| compound | functional | result |
|---|---|---|
| I-42d AgAlS2(101) on I4/mmm Ba2ZnN2(001) | r2SCAN+rVV10 with HSE06 band edges | valence band offset (AgAlS2 relative to Ba2ZnN2) -2.38 eV; conduction band offset (AgAlS2 relative to Ba2ZnN2) -0.372 eV |
| SrIn2O4(100) [Pnma]/MoS2(0001) [P6_3/mmc] | r2SCAN+rVV10 with HSE06 band edges | valence band offset (SrIn2O4 relative to MoS2) -0.103 eV; conduction band offset (SrIn2O4 relative to MoS2) 1.94 eV |
| MgO2H2(0001) [P-3m1]/Al2O3(0001) [R-3c] | r2SCAN+rVV10 with HSE06 band edges | valence band offset (MgO2H2 relative to Al2O3) -1.83 eV; conduction band offset (MgO2H2 relative to Al2O3) -3.48 eV |
| P-3m1 MgBr2(0001) on Fd-3m Si(111) | r2SCAN+rVV10 with HSE06 band edges | valence band offset (MgBr2 relative to Si) -2.85 eV |
| CdF2(110) [Fm-3m]/SnO2(110) [P4_2/mnm], coincidence cell 3 | r2SCAN+rVV10 with HSE06 band edges | valence band offset (CdF2 relative to SnO2) -2.34 eV; conduction band offset (CdF2 relative to SnO2) 0.0293 eV |
| RbF(100) [Fm-3m]/RbYS2(11-20) [R-3m], coincidence cell 2 | r2SCAN+rVV10 with HSE06 band edges | valence band offset (RbF relative to RbYS2) -3.88 eV; conduction band offset (RbF relative to RbYS2) 0.642 eV |
| InBr(110) [Cmcm]/Al2O3(01-12) [R-3c] | r2SCAN+rVV10 with HSE06 band edges | valence band offset (InBr relative to Al2O3) 3.73 eV; conduction band offset (InBr relative to Al2O3) -3.16 eV |
| I4/mmm CaO2(001) on P42/ncm AuBr(001) | r2SCAN+rVV10 with HSE06 band edges | valence band offset (CaO2 relative to AuBr) -0.887 eV; conduction band offset (CaO2 relative to AuBr) 1.72 eV |
| PbClF(001) [P4/nmm]/CdS(10-10) [P6_3mc] | r2SCAN+rVV10 with HSE06 band edges | valence band offset (PbClF relative to CdS) -1.23 eV; conduction band offset (PbClF relative to CdS) 0.861 eV |
| Fm-3m NaCl(100) on P42/mnm MgH2(100) | r2SCAN+rVV10 with HSE06 band edges | valence band offset (NaCl relative to MgH2) -1.25 eV; conduction band offset (NaCl relative to MgH2) 0.557 eV |
| BaTiF6(11-20) [R-3m]/ZnTe(110) [F-43m] | r2SCAN+rVV10 with HSE06 band edges | valence band offset (BaTiF6 relative to ZnTe) -5.38 eV; conduction band offset (BaTiF6 relative to ZnTe) -0.775 eV |
| ZnTe(110) [F-43m]/HfO2(110) [Fm-3m] | r2SCAN+rVV10 with HSE06 band edges | valence band offset (ZnTe relative to HfO2) 2.69 eV; conduction band offset (ZnTe relative to HfO2) -0.711 eV |
| LiCl(100) [Fm-3m]/Bi4Si3O12(100) [I-43d] | r2SCAN+rVV10 with HSE06 band edges | valence band offset (LiCl relative to Bi4Si3O12) -0.394 eV; conduction band offset (LiCl relative to Bi4Si3O12) 2.67 eV |
| ZrO2(111) [Fm-3m]/Te2O5(10-1) [P2_1] | r2SCAN+rVV10 with HSE06 band edges | valence band offset (ZrO2 relative to Te2O5) 0.00615 eV; conduction band offset (ZrO2 relative to Te2O5) 1.67 eV |
| Li2Te(111) [Fm-3m]/ZnSe(100) [F-43m], coincidence cell 4 | r2SCAN+rVV10 with HSE06 band edges | valence band offset (Li2Te relative to ZnSe) -0.167 eV; conduction band offset (Li2Te relative to ZnSe) 0.411 eV |
| InP(100) [F-43m]/LaOS(201) [Cmce] | r2SCAN+rVV10 with HSE06 band edges | valence band offset (InP relative to LaOS) 0.379 eV; conduction band offset (InP relative to LaOS) -0.753 eV |
| MoS2(0001) [R3m]/Y6WO12(11-20) [R-3] | r2SCAN+rVV10 with HSE06 band edges | valence band offset (MoS2 relative to Y6WO12) -0.0115 eV; conduction band offset (MoS2 relative to Y6WO12) -3.02 eV |
| F-43m GaP(110) on Pm-3m LaAlO3(110), fit 2 | r2SCAN+rVV10 with HSE06 band edges | valence band offset (GaP relative to LaAlO3) 3.20 eV; conduction band offset (GaP relative to LaAlO3) 0.544 eV |
| AlN(11-20) [P6_3mc]/SiO2(101) [P4_12_12], coincidence cell 2 | r2SCAN+rVV10 with HSE06 band edges | valence band offset (AlN relative to SiO2) 2.27 eV; conduction band offset (AlN relative to SiO2) 0.362 eV |
| Fm-3m SrF2(110) on P4/nmm LaCuOSe(100), fit 2 | r2SCAN+rVV10 with HSE06 band edges | valence band offset (SrF2 relative to LaCuOSe) -5.04 eV; conduction band offset (SrF2 relative to LaCuOSe) 1.41 eV |
| PbF2(110) [Fm-3m]/PbTiO3(100) [P4mm] | r2SCAN+rVV10 with HSE06 band edges | valence band offset (PbF2 relative to PbTiO3) -1.19 eV; conduction band offset (PbF2 relative to PbTiO3) 1.38 eV |
| MgCl2(0001) [P-3m1]/Sc2O2S(0001) [P6_3/mmc] | r2SCAN+rVV10 with HSE06 band edges | valence band offset (MgCl2 relative to Sc2O2S) -3.41 eV; conduction band offset (MgCl2 relative to Sc2O2S) 0.345 eV |
| BaZrO3(100) [Pm-3m]/Ge(110) [Fd-3m], coincidence cell 4 | r2SCAN+rVV10 with HSE06 band edges | valence band offset (BaZrO3 relative to Ge) -2.72 eV; conduction band offset (BaZrO3 relative to Ge) 1.29 eV |
| SrF2(110) [Fm-3m]/CaSnO3(10-14) [R-3] | r2SCAN+rVV10 with HSE06 band edges | valence band offset (SrF2 relative to CaSnO3) -2.17 eV; conduction band offset (SrF2 relative to CaSnO3) 2.09 eV |